First-principles data

| Crystal | Symmetry | Case | Theory | Remark | Result |
|---|---|---|---|---|---|
| a-In–Ga–Zn–O with cation ratio In:Ga:Zn = 2:3:1 | - | O atom (of a hydroxyl; neighbours Zn at 1.88 Å (which has 4 O), In at 2.11 Å (6 O); H at 0.980 Å; 0.98 Å from the defect) at interstitial H (charge -1; as a hydroxyl; nearest metals Zn at 2.3 Å, Ga at 2.5 Å, In at 2.7 Å, In at 3.0 Å and Ga at 3.1 Å) | LAK ΔSCF on r2SCAN geometries | a learned potential made the glass; it may ionize in a larger cell; metals trap two of the electrons, and in HSE06 such forms are almost never as stable as charge +1; includes a lasting rearrangement of the glass; without the cell's charged background, about 0.2 eV higher per unit of positive charge | core-electron binding energy shift ΔCEBE of O 1s from the O mean in the defect-free film 0.80 eV |
| reaction in water in which H2O2, acting with HF, oxidizes the Si–Ge bond of SiH(OH)2-GeH3 (a molecular model of SiGe) | - | 1 mol dm⁻³ preassociated etchant, 3 further water molecules treated explicitly, oxidation in more than one elementary step | B3LYP-D4/C-PCM | this method missed its lab check; ωB97M-V's barriers for Ge and SiGe are far above those from measured etch rates | Gibbs free energy at 25 °C of the upper point relative to the lower point (points taken from the ωB97M-V barrier) 68.6 kJ/mol |
| Mo2C | Pbcn | interstitial Sb | r2SCAN | not checked against measurements | E_sol(Sb) vs. bulk Sb 7.37 eV |
| Si | - | pair made of a substitutional Au dopant and a substitutional Se dopant, charge 0, spin 1/2, about Cs symmetry, nucleus: Se with 3 Si at 2.42 Å and 1 Au at 2.76 Å, part of the defect, 2.76 Å from the atom with the most spin | HSE06 | sensitive to the k-mesh | Voronoi atomic spin population ρ 0.009 electrons; Nd↑ − Nd↓ in the atom's PAW sphere 0.002 electrons |
| amorphous oxide of Ga and Zn in the atomic ratio 1:1 | - | O atom (neighbours Ga at 1.82 Å (which has 4 O), Ga at 1.85 Å (3 O), Zn at 1.90 Å (4 O); 3.31 Å from the defect) at an O vacancy holding one H (charge 0; as H on metal; the missing O was bonded to 3 Ga; nearest metals Ga at 1.9 Å, Ga at 2.0 Å, Ga at 2.4 Å, Zn at 2.9 Å and Zn at 3.4 Å) | LAK on r2SCAN geometries | a learned potential made the glass; it may ionize in a larger cell; this form is never the stable one in HSE06 | s-orbital spin population in the atom's PAW sphere 0.011 electrons; spin-up minus spin-down p occupancy of the atom's PAW sphere 0.036 electrons |
| amorphous oxide of Ga and Zn in the atomic ratio 2:1 | - | Zn atom (bonded to 4 O; 3.70 Å from the defect) at interstitial H (charge +1; as a hydroxyl; nearest metals Zn at 2.4 Å, Ga at 2.4 Å, Ga at 2.6 Å, Zn at 2.6 Å and Ga at 2.8 Å) | r2SCAN | not checked against measurements; a learned potential made the glass; includes a lasting rearrangement of the glass; without the cell's charged background, about 0.2 eV higher per unit of positive charge; with the core hole its sign may differ | initial-state chemical shift of the Zn 1s binding energy from its mean in the defect-free film 0.06 eV; initial-state Zn 1s core-level binding energy shift relative to the same atom in the defect-free structure -0.09 eV |
| single PtS2 sheet on a polar monolayer Al2Te3 substrate of the α-In2Se3 structure type | - | (2×2)/(√3×√3)R30° supercell, polar layer strained to match, polarization pointing toward PtS2 on its tetrahedral side | r2SCAN+rVV10 | not checked against measurements; rough, as the gap is nearly or fully closed | calculated energy band gap 0.0 eV |
| the aqueous reaction HOCl + H16Si10 (SMILES [SiH2]1[SiH]2[SiH2][SiH]3[SiH2][SiH]1[SiH2][SiH]([SiH2]2)[SiH2]3) → HCl + H16OSi10 (SMILES O1[SiH2][SiH]2[SiH2][SiH]3[SiH2][SiH]1[SiH2][SiH]([SiH2]2)[SiH2]3) | - | undissociated molecules at 1 mol/L in pure water, no explicit solvent | DLPNO-CCSD(T)/CBS//B3LYP-D4 plus ωB97M-V/SMD solvation | checked against only a few measurements | free energy of reaction ΔGr (T = 25 °C) -377.8 kJ/mol |
| TaN(100) (cubic, clean, distorted) | - | N atom (bonded to 2 C and Hf, and to Ta of the surface; N-C 1.47 Å, N-Hf 2.29 Å, N-surface Ta 2.30 Å; one of 2 alike) of intact adsorbed Hf(NMe2)4, adsorption density 0.65 nm⁻² | r2SCAN ΔSCF on r2SCAN+rVV10 geometries | not checked against measurements; the thin slab distorts; the surface is metastable, as it has a lower form; the slab is probably too thin, so it may be 0.4 eV off | initial-state contribution to ΔEB(N 1s), referred to the vacuum level by adding the adsorbate-free slab's work function, relative to the N site with one Hf and 2 C neighbors in Hf[N(CH3)2]4(g) 1.46 eV |
| alpha-Al2O3 | R-3c | Ag in an interstitial position, charge +2, spin 1/2, about Ci symmetry, nucleus: O with 4 Al at 1.89 to 2.13 Å and 1 Ag at 2.18 Å, 2.18 Å from the atom with the most spin, mean of 2 alike | HSE06 | - | a_iso(¹⁷O) 6.80 MHz; A_dip(¹⁷O) (A∥ = A_iso + 2A_dip) 0.38 MHz; ¹⁷O CQ 2.04 MHz; EFG asymmetry (Vxx − Vyy)/Vzz 0.76; Voronoi atomic spin population ρ -0.009 electrons; s-orbital spin population in the atom's PAW sphere -0.001 electrons |
| bond-breaking step H2O* → OH* + H* on fluorine-precovered molybdenum (321), 10.8 F nm⁻² | - | periodic surface cell of 1.11 square nanometres | optB88-vdW//rev-vdW-DF2 | not checked against measurements | reaction energy with each species adsorbed separately -0.76 eV |
| zircon-type HfSiO4 | - | B replacing Si, net spin moment: 1 μB for charge 0, 0 μB for charge -1 | DD-r2SCAN | the carrier changes its orbital on the way; such barriers missed their lab check, and real ones can be far lower | nonradiative hole capture barrier in the Marcus approximation, charge state -1 before capture 0.02 eV |
| MgZn7Se8 | F-43m | Sb on Zn's site, an ordered alloy, on the 4b site with 4 Se neighbours at a mean 2.47 Å, with the pure elements as reservoirs | rev-vdW-DF2 with HSE06 band edges | not checked against measurements | formation energy for EF in the middle of the band gap 2.35 eV; favoured charge state with the Fermi energy at the middle of the band gap 1 e |
| gas-phase abstraction from RhH(CO)4 by atomic oxygen to form Rh(CO)4 and OH | - | - | ωB97M-V//ωB97X-D3(BJ) | this method missed its lab check on transition metals' reaction enthalpies | enthalpy change from reactants to products at 298 K -141.7 kJ/mol; ΔrG(100 °C, 1 bar) -152.2 kJ/mol; ΔrG(200 °C, 1 bar) -154.9 kJ/mol; ΔrG(300 °C, 1 bar) -157.5 kJ/mol; ΔrG(400 °C, 1 bar) -160.1 kJ/mol |
| alpha-quartz SiO2 | P3221 | Ir on Si's site, charge -2, spin 1/2, about C1 symmetry, nucleus: O with 1 Si at 1.58 Å and 1 Ir at 2.05 Å, part of the defect, 2.05 Å from the atom with the most spin | HSE06 | - | a_iso(¹⁷O) 1.09 MHz; A_dip(¹⁷O) (A∥ = A_iso + 2A_dip) 0.28 MHz; Voronoi atomic spin population ρ -0.004 electrons; site-projected net spin of p character (PAW sphere) -0.005 electrons |
| a-In–Ga–Zn–O with cation ratio In:Ga:Zn = 5:1:6 | - | O atom (bonded to 2 In and 2 Zn; 3.89 Å from the defect) at an O vacancy with one H 3.3 Å away (charge -1; as H on metal; the missing O was bonded to 2 In and 2 Zn; the metals nearest to the vacant site are In at 1.6 Å, Zn at 1.8 Å, Zn at 2.0 Å, Zn at 2.3 Å and Zn at 3.6 Å) | LAK on r2SCAN geometries | such values missed their lab check; a learned potential made the glass; it may ionize in a larger cell; metals trap two of the electrons, and in HSE06 such forms are almost never as stable as charge +1 | ¹⁷O quadrupole coupling C_Q (eQV_zz/h) -1.87 MHz |
| ferroelectric orthorhombic (Pca2_1) Hf0.5Zr0.5O2(111) sandwiched between short-circuited Rh(111) electrodes | - | 6 cation planes thick, ordered alloy, fcc Rh strained to fit the film, abrupt single-domain model, polarization counted from cubic fluorite, with 1/2 O removed for each outermost cation at its top interface, polarized away from the top interface | PBEsol on r2SCAN+rVV10 geometries | not checked against measurements | out-of-plane electric field Ez inside the film (negative if antiparallel to P) 2.2 MV/cm |
| hexagonal La2O3 | P-3m1 | Si on La's site next to Zr on La's site, charge +1, spin 1/2, about Cs symmetry, nucleus: Zr with 5 O at 2.04 to 2.45 Å and 1 Si at 3.09 Å, part of the defect and with the most spin | DD-PBE0 on HSE06 geometries | hardly checked against measurements for such a metal; this charge is never the stable one; much of the isotropic part may be the PAW potential's error; the isotropic part is numerically unsure by about 3 MHz; the orbital term is left out, and may be large; the isotropic part lacks core polarization | a_iso(⁹¹Zr) -212 MHz |
| a-In–Ga–Zn–O with cation ratio In:Ga:Zn = 2:1:2 | - | O atom (neighbours Zn at 1.94 Å (which has 4 O), Zn at 1.95 Å (5 O), Zn at 1.96 Å (4 O), Zn at 2.02 Å (4 O)), undefected host, quenched structure no. 5, broadening width 1 eV, energies corrected to reproduce the experimental peak in ZnO | r2SCAN with half a core hole | not checked against measurements; a learned potential made the glass | σ_peak (O K-edge absorption, 1st of 3 peaks) 1.43 Mb; O K-edge XAS peak cross-section (peak 2 of 3) 1.14 Mb; O K-edge absorption cross section at the 3rd of 3 peaks 0.52 Mb |
| amorphous oxide of In and Ga in the atomic ratio 2:1 | - | Ga atom (bonded to 4 O at 1.81 to 1.92 Å), melt-quench model no. 3, without defects | LAK on r2SCAN geometries | such values missed their lab check; a learned potential made the glass | C_Q (e²qQ/h) of ⁷¹Ga 18.9 MHz |
| Zr substituting for Ti in amorphous Ti38B25N37 | - | average over sites | PBEsol on r2SCAN geometries | not checked against measurements; a learned potential made the glass; sites were chosen for an easy hop of the host's atom | dopant–vacancy pair binding energy, adjacent Ti vacancy, positive if attractive 0.35 eV; hopping barrier to a neighbouring vacant Ti site 0.96 eV; activation energy of the vacancy hop relative to that of Ti itself (difference in barriers minus vacancy binding) -0.63 eV |
| monoclinic ZrO2 | P21/c | Mg on Zr's site next to Ti on Zr's site, charge -2 | r2SCAN | such values missed their lab check | O 1s XPS binding energy shift from the pristine host (initial-state approximation, one atom 0.6 Å away from the defect center) -0.18 eV; O 1s XPS binding energy shift from the pristine host (initial-state approximation, one atom 2.3 Å away from the defect center) -0.14 eV; O 1s XPS binding energy shift from the pristine host (initial-state approximation, one atom 2.4 Å away from the defect center) -0.72 eV; O 1s XPS binding energy shift from the pristine host (initial-state approximation, one atom 2.5 Å away from the defect center) -0.14 eV; initial-state O 1s core-level binding energy shift relative to pristine bulk for an atom 2.9 Å from the defect center (3rd highest value among 3 inequivalent site types at that distance) -0.82 eV; O 1s BE shift vs. defect-free bulk in the initial-state approximation (single atom 2.9 Å from the defect centre, 2nd highest in value of 3 environments at this distance) -0.71 eV |
| product complex for the gas-phase ligand-exchange reaction WO2Cl2 + AlH(CH3)2 → WH(O)2Cl + Al(CH3)2Cl | - | multiplicity: singlet | ωB97X-D3(BJ) | - | Al–Cl separation for the bond created by the reaction 2.31 angstrom; aluminum-chlorine bond order from Mayer analysis for the bond that the reaction forms 0.60 |
| reaction Al(EtCp)(CH3)* → Al(EtCp)* + CH3* on Al-terminated NiAl(100) | - | - | rev-vdW-DF2 | - | length of the breaking Al-C bond in the transition state 3.48 angstrom; imaginary frequency of the transition state (magnitude, rigid slab) 155 cm⁻¹; q_ads(TS), net Bader charge -3.13 e; zero-point energy correction to the forward activation energy -0.04 eV |
| reaction in which HF, acting with H3PO4, splits the Si–O bond of Si(CH3)2(OH)–OSiH3 (a cluster model of a low-dielectric-constant organosilicate) in water | - | 3 more waters included explicitly, 1 mol dm⁻³ etchant with its components already associated, proceeds associatively | r2SCAN-D4/SMD//B3LYP-D4 | this method missed its lab check; the change with temperature is unreliable | log10 of the Eyring rate constant per bond (s⁻¹) at 80 °C and 1 M preassociated etchant 1.9; log10 of the Eyring rate constant per bond (s⁻¹) at 160 °C and 1 M preassociated etchant 2.1 |
| clean (111) surface of copper | - | surface Cu atom (bonded to 9 Cu, and to Sn of the adsorbate; level with the adsorbate-free surface's top heavy atom; one of 3 alike) beside reacted SnH4 (split into H2Sn (on Cu) and 2 × H (on Cu)), adsorption density 1.14 nm⁻² | r2SCAN+rVV10 | other products may be lower | minimum bond distance r_min(Cu–Cu) 2.47 angstrom; largest bond length d(Cu–Cu) 2.56 angstrom; bond length between surface Cu and adsorbate Sn 2.59 angstrom |
| cubic ZrN | Fm-3m | cleavage fracture on (210) planes, cleavage across an interplanar gap of 1.03 Å, exposing Zr and N atoms on each side | r2SCAN | not checked against measurements; r2SCAN probably overstates the clean faces' magnetism | relaxed work of separation W_sep in the 1×1 surface cell (both surfaces combined) 4.55 J/m^2; unrelaxed cleavage energy (total for both faces) 5.19 J/m^2; theoretical cohesive strength for rigid-block separation 36.3 GPa; opening δ at σ_max 0.53 angstrom; ideal work of separation per severed bond (no relaxation) 1.27 eV |
| amorphous oxide of In and Zn in the atomic ratio 1:1 | - | Zn atom (bonded to 4 O; 3.52 Å from the defect) at an O vacancy with one H 2.2 Å away (charge -1; as H on metal; the missing O was bonded to 2 In and 1 Zn; the metals nearest to the vacant site are Zn at 1.7 Å, In at 1.7 Å, In at 1.9 Å, Zn at 3.1 Å and Zn at 3.5 Å) | HSE06 on r2SCAN geometries | such values missed their lab check; a learned potential made the glass; it may ionize in a larger cell; metals trap two of the electrons, and in HSE06 such forms are almost never as stable as charge +1 | electric quadrupole interaction constant C_Q(⁶⁷Zn) 44.4 MHz |
| intergranular diffusion of Zr along the Σ5 (210)[001] symmetrical tilt boundary in fcc Al | - | - | RPBE | the same calculation in r2SCAN missed its lab check | ΔE_sub of Zr relative to the most stable Zr state there 0.00 eV; relative stability of the Zr_Al–V_Al pair (energy above the most stable Zr state there) 0.39 eV; energy difference between the Zr interstitial or interstitialcy and the most stable state of Zr there 0.16 eV |
| clean β-Ga2O3(010) | - | reaction Ga* + Hacnac(g) → Ga(acnac)* + H* (on O) (acnac = 4-iminopent-2-en-2-olate) at a top Ga atom (originally bonded to 3 O), in-plane supercell area: 1.37 nm2 | rev-vdW-DF2//r2SCAN+rVV10 | not checked against measurements; the surface is metastable, as it has a lower form | ΔE_rxn for the ligand-uptake step -3.43 eV |
| ZrSi2(021) slab with one Pt atom substituted at the Zr site 4.3 Å below its Si-terminated surface | - | b > a > c | BEEF-vdW on rescaled rev-vdW-DF2 geometries | the same calculation in rev-vdW-DF2 missed its lab check on pure metals | ΔE_sub (Pt from Pt(s), Zr to Zr(s)) 2.96 eV; impurity segregation energy, E(this site) − E(same site type 4.6 Å deep) 0.19 eV |
| the reaction NH3* + F* → NH2* + HF* on Pt(111) | - | - | harmonic transition-state theory on r2SCAN+rVV10//rev-vdW-DF2 | the same calculation in rev-vdW-DF2 missed its lab check on barriers | log10 of the reverse rate constant in s⁻¹ at 300 °C, per site at unit coverages 7.3 |